Simulation summary

When orthorhombic K₂OsO₂Br₃Cl in No. 42 is calculated with MS0 (remark: doubtful), the hole mass (harmonic mean over directions) is 2.244 m_e. We ran DFT (PBEsol) on rhombohedral Ga₃Al₂P₂Sb₃ in No. 160 (remark: doubtful: the gap is so narrow that the bands may be inverted) and found that its hole mass (harmonic mean over directions) is 0.127 m_e. We ran r2SCAN meta-GGA on BeZnGe2As4 in I-4 and found that its hole mass (harmonic mean over directions) is 0.164 m_e. When monoclinic Li₂HgSiS₃Te in No. 8 is calculated with DFT (PBEsol), the hole mass (harmonic mean over directions) is 0.878 m_e, the shear modulus (Hill average) is 16.38 GPa, the Young's modulus (Hill average) is 43.09 GPa, the Poisson's ratio (Hill average) is 0.315 and the longitudinal speed of sound in a polycrystal is 3.736 km/s. We ran mTASK on orthorhombic ordered In₀.₂Al₀.₈Sb in No. 44 and found that its hole mass (harmonic mean over directions) is 0.240 m_e. We ran r2SCAN meta-GGA on trigonal Cs₂PbCl₆ in No. 164 (remark: doubtful) and found that its hole mass (harmonic mean over directions) is 2.528 m_e. We ran r2SCAN meta-GGA on rhombohedral ScY₂AlN₄ in No. 166 and found that its hole mass (harmonic mean over directions) is 0.425 m_e. We ran DFT-LDA on trigonal TiSi₃C₄ in No. 156 and found that its hole mass (harmonic mean over directions) is 0.737 m_e. We ran DFT-LDA on trigonal BaCa₂Bi₂ in No. 164 and found that its hole mass (harmonic mean over directions) is 0.335 m_e. We ran SCAN+rVV10 on monoclinic K₂C₄N₄IBr in No. 12 (remark: doubtful) and found that its hole mass (harmonic mean over directions) is 1.710 m_e. When half-Heusler TiIrSb is calculated with r2SCAN meta-GGA, the hole mass (harmonic mean over directions) is 0.543 m_e. When YTaO4 in I-4m2 is calculated with DFT (PBEsol), the hole mass (harmonic mean over directions) is 2.900 m_e. We ran r2SCAN meta-GGA on orthorhombic Rb₂PdF₃I in No. 38 (remark: doubtful) and found that its hole mass (harmonic mean over directions) is 0.962 m_e. We ran DFT (PBEsol) on monoclinic Cs₂OsO₂Cl₄ in No. 12 (remark: doubtful) and found that its hole mass (harmonic mean over directions) is 4.115 m_e. We ran r²SCAN+D3(BJ) on triclinic CuAgCdSnS₂Se₂ in No. 1 (remark: doubtful: the gap is so narrow that the bands may be inverted) and found that its hole mass (harmonic mean over directions) is 0.151 m_e. We ran TASK on tetragonal Mg₆CdZnS₈ in No. 123 and found that its hole mass (harmonic mean over directions) is 0.437 m_e. We ran r2SCAN meta-GGA on tetragonal SrLa₂O₂F₄ in No. 139 and found that its hole mass (harmonic mean over directions) is 4.821 m_e. When Na7LiS4 in Pm is calculated with DFT (PBEsol), the hole mass (harmonic mean over directions) is 0.774 m_e, the shear modulus (Hill average) is 16.10 GPa, the Young's modulus (Hill average) is 41.31 GPa, the highest zone-centre vibration of the computed cell is 315.7 cm⁻¹, the energy of mixing from Li2S and Na2S in the Pnma structure is 0.661 meV/atom and the Poisson's ratio (Hill average) is 0.283. We ran SCAN+rVV10 on CsNaMg2AsP in Imm2 and found that its hole mass (harmonic mean over directions) is 0.676 m_e and its energy of mixing from CsNaMg2P2 and CsNaMg2As2 in the P4mm structure is 1.172 meV/atom. We ran GLLB-SC on orthorhombic Mg₂Cd₃ZnS₆ in No. 21 and found that its hole mass (harmonic mean over directions) is 0.567 m_e. When monoclinic CaBiTe₃ in No. 12 is calculated with vdW-DF3-opt2, the hole mass (harmonic mean over directions) is 0.327 m_e. When tetragonal In₄P₂AsSb in No. 115 is calculated with r2SCAN meta-GGA (remark: doubtful: the gap is so narrow that the bands may be inverted), the hole mass (harmonic mean over directions) is 0.059 m_e. We ran DFT (PBEsol) on rhombohedral Ba₃Cd₃SbAs₂H₃ in No. 146 and found that its hole mass (harmonic mean over directions) is 1.319 m_e, its shear modulus (Hill average) is 28.43 GPa, its Young's modulus (Hill average) is 70.04 GPa, its elastic constant C11 is 105.7 GPa and its elastic constant C12 is 35.60 GPa. When monoclinic Li₂BiSbS₄ in No. 10 is calculated with r2SCAN meta-GGA, the hole mass (harmonic mean over directions) is 0.972 m_e. We ran DFT (PBEsol) on tetragonal ordered Ba₀.₇₅Ca₀.₂₅S in No. 123 (remark: doubtful) and found that its hole mass (harmonic mean over directions) is 0.554 m_e. We ran optB88-vdW on monoclinic BaSnS₂ in No. 6 and found that its hole mass (harmonic mean over directions) is 0.369 m_e. When MgCaSe2 in R3m is calculated with r2SCAN meta-GGA (remark: doubtful), the hole mass (harmonic mean over directions) is 1.395 m_e. When tetragonal Rb₂CdGeSe₄ in No. 121 is calculated with DFT (PBEsol), the hole mass (harmonic mean over directions) is 0.597 m_e, the shear modulus (Hill average) is 10.96 GPa, the Young's modulus (Hill average) is 28.23 GPa, the elastic constant C11 is 38.21 GPa and the elastic constant C12 is 11.72 GPa. When rhombohedral RaAl₂H₆ in No. 160 is calculated with DFT (PBEsol), the hole mass (harmonic mean over directions) is 0.951 m_e. When monoclinic Sb₂S₅ in No. 15 is calculated with r²SCAN+D3(BJ)-ATM (remark: doubtful: the gap is so narrow that the bands may be inverted), the hole mass (harmonic mean over directions) is 0.810 m_e. When cubic ordered Sr₀.₂₅Ca₀.₇₅O in No. 215 is calculated with r²SCAN+D4 (remark: doubtful), the hole mass (harmonic mean over directions) is 3.271 m_e. When KRbNa2Cd2Te4 in C222 is calculated with r²SCAN+D3(BJ), the hole mass (harmonic mean over directions) is 0.433 m_e and the highest zone-centre vibration of the computed cell is 224.2 cm⁻¹.